[PBEsol on HSE06 geometries] monoclinic HfO2 in P21/c, Mn on Hf's site, charge -2, spin 5/2, about C1 symmetry, nucleus: Mn with 7 O at 2.09 to 2.44 Å, part of the defect and with the most spin (remark: transition-metal guests' couplings missed their lab check; the orbital term is left out, and may be large): A_iso(⁵⁵Mn) = -139 MHz, A_aniso(⁵⁵Mn) (A∥ = A_iso + 2A_aniso) = -0.64 MHz
[DD-PBE0 on HSE06 geometries] diamond cubic silicon in Fd-3m, No. 227, manganese in an interstitial position (Mn(i)), charge +1, spin 2, about C3v symmetry, nucleus: Mn with 10 Si at 2.40 to 2.78 Å, part of the defect and with the most spin (remark: transition-metal guests' couplings missed their lab check; the orbital term is left out, and may be large): A_iso(⁵⁵Mn) = -89.5 MHz, A_aniso(⁵⁵Mn) (A∥ = A_iso + 2A_aniso) = -15.6 MHz
[hybrid DFT (HSE06)] beta-silicon nitride, manganese-for-silicon substitution (MnSi), charge -1, spin 2, about Cs symmetry, nucleus: Mn with 4 N at 1.85 to 1.93 Å, part of the defect and with the most spin (remark: transition-metal guests' couplings missed their lab check; the orbital term is left out, and may be large): A_iso(⁵⁵Mn) = -106 MHz, A_aniso(⁵⁵Mn) (A∥ = A_iso + 2A_aniso) = -29.7 MHz